orthorhombic TiSi (titanium monosilicide) (Pnma, #62), substitutional Al on the Ti site (Al_Ti) by PBEsol on r2SCAN geometries (remark: not checked against measurements) => solution energy (against bulk Al and bulk Ti) 2.76 eV
an extra Ir atom in amorphous GeS2, charge +3, Fermi level at mid-gap, mean over cells' lowest sites by PBEsol on r2SCAN geometries (remark: not checked against measurements; a learned potential made the glass; charge or spin leaves the guest in some cells; the guest binds to a flaw of the glass in some cells) => solution energy (against bulk Ir) 2.54 eV, solution energy (against a free Ir atom) -5.83 eV
hexagonal MoP (molybdenum phosphide) (P-6m2, #187), interstitial Ag atom (Ag_i) by RPBE on r2SCAN geometries (remark: not checked against measurements) => solution energy (against bulk Ag) 7.27 eV
calcium interstitial in hydrogenated SiCN glass, 21 at.% hydrogen, charge 0 e, most stable site in each amorphous cell, cell-averaged by PBEsol on r2SCAN geometries (remark: not checked against measurements; the glass is a bond-switching model; the guest binds to a flaw of the glass in some cells; the glass settled further in some cells; this method may prefer other sites) => solution energy (against bulk Ca) -2.83 eV, solution energy (against a free Ca atom) -4.94 eV
cubic HfN (hafnium mononitride) (Fm-3m, #225), interstitial Ge atom (Ge_i) by optB86b-vdW on r2SCAN geometries (remark: not checked against measurements; it pushes an atom of N off its site) => solution energy (against bulk Ge) 8.56 eV
interstitial Ge in amorphous W50Si20N30, largest-void insertion with ionic relaxation, mean of the per-site values by RPBE on r2SCAN geometries (remark: not checked against measurements; a learned potential made the glass; the glass settled further at some sites) => solution energy (against bulk Ge) 0.57 eV
an extra Ir atom in amorphous Nb2O5, charge -1, Fermi level at mid-gap, mean over cells' lowest sites by r2SCAN+rVV10 on r2SCAN geometries (remark: not checked against measurements; a learned potential made the glass; the glass settled further in some cells) => solution energy (against bulk Ir) 3.66 eV, solution energy (against a free Ir atom) -3.91 eV
cubic TiC (titanium monocarbide) (Fm-3m, #225), substitutional Fe on the Ti site (Fe_Ti), rich limits from the elemental reference phases or the onset of spontaneous vacancy formation, neglecting secondary compound phases by optB86b-vdW on r2SCAN geometries (remark: not checked against measurements) => solution energy (Ti-rich, Fe from bulk Fe) 2.47 eV, solution energy (C-rich, Fe from bulk Fe) 1.61 eV
cubic AuAl2 (purple gold) (Fm-3m, #225), interstitial B atom (B_i), lowest-energy site, α-rhombohedral B reference by RPBE on rescaled r2SCAN geometries (remark: not checked against measurements; the lowest interstitial has a host atom off its site, which may take a high barrier to reach) => solution energy (without zero-point energy) 2.77 eV
cubic PtAl2 (platinum dialuminide) (Fm-3m, #225), substitutional Cd on the Al site (Cd_Al) by optB86b-vdW on r2SCAN geometries (remark: not checked against measurements) => solution energy (against bulk Cd and bulk Al) 1.28 eV
orthorhombic Mo2C (dimolybdenum carbide) (Pbcn, #60), interstitial S atom (S_i), preferred site, S from H2S with H2 evolution by r2SCAN+rVV10 on rescaled r2SCAN geometries (remark: not checked against measurements; the lowest interstitial has a host atom off its site, which may take a high barrier to reach; in the undisturbed crystal it would dissolve less, bind to vacancies more strongly and perhaps move faster) => solution energy (without zero-point energy) 3.02 eV, solution energy (with zero-point energy from r2SCAN) 2.95 eV
orthorhombic Ni2Si (dinickel silicide) (Pnma, #62), substitutional Nb on the Ni site (Nb_Ni), most favorable crystallographically distinct site by PBEsol on r2SCAN geometries (remark: not checked against measurements) => solution energy (against bulk Nb and bulk Ni) 1.11 eV
NbSi2 (P6222), Mo on Si's site by r²SCAN (remark: not checked against measurements) => solution energy (against bulk Mo and bulk Si) 2.49 eV
interstitial Ni in amorphous ZrO2, charge state +2, EF at midgap, averaged over the lowest-energy site of each cell by r²SCAN (remark: not checked against measurements; a learned potential made the glass) => solution energy (against bulk Ni) -0.19 eV, solution energy (against a free Ni atom) -4.78 eV
cubic Ni3Si (trinickel silicide) (Pm-3m, #221), substitutional Zn on the Ni site (Zn_Ni) by RPBE on r2SCAN geometries (remark: not checked against measurements) => solution energy (against bulk Zn and bulk Ni) 0.40 eV
TiAlN2 (I41/amd), Bi on Ti's site, an ordered alloy by optB86b-vdW on r2SCAN geometries (remark: not checked against measurements) => solution energy (against bulk Bi and bulk Ti) 9.66 eV